Simulation summary

formula & space group & case & method & remark & result \\
\hline
1T-NbTe$_2$ & P$\bar{3}$m1, no. 164 & (0001) plane strained biaxially by +1.5% & SCAN & - & density of states within about 0.2 eV of the Fermi energy 0.617 states/eV per atom; mean carrier speed at the Fermi energy 4.706 10⁵ m/s \\
ordered Hf$_{0.5}$Zr$_{0.5}$O$_2$ & I$\bar{4}$m2, no. 119 & - & r2SCAN & - & volume 14.1 A^3/atom \\
ordered NiSe$_{0.25}$Te$_{0.75}$ & P$\bar{3}$m1, no. 164 & P$\bar{3}$m1 configuration, 50% heteroatomic pairs & AM05 & - & energy relative to the P$\bar{6}$m2 ordering -0.694 meV atom⁻¹ \\
Au$_2$BiAsO$_8$ & C2, no. 5 & - & GLLB-SC & doubtful & hole effective mass (harmonic mean over directions) 4.928 m_e \\
CoCu2Sn & P4/mmm & - & revTPSS & - & density of states within about 0.2 eV of the Fermi energy 0.621 states/eV per atom; mean carrier speed at the Fermi energy 3.902 10⁵ m/s; spin polarization P close to the Fermi level 5.82 %; largest single-site spin moment (m$_{max}$) 0.493 μ_B \\
Bi3InS3Se3 & R3m & -2% biaxial strain in the (001) plane & PBE+D3(BJ) & doubtful & electron effective mass m* 0.17 m_e \\
Sn$_2$Ge$_3$Se$_2$Te$_3$ & Cm, no. 8 & (001) plane strained biaxially by +3% & PBEsol & - & E$_{strain}$ 11.80 meV atom⁻¹; half-trace of the in-plane stress tensor (compression negative) 2.268 GPa \\
CuAlSn$_2$O$_6$ & Pmm2, no. 25 & - & r2SCAN & doubtful & density of states within about 0.2 eV of the Fermi energy 0.126 states/eV per atom; spin polarization P close to the Fermi level -75.33 % \\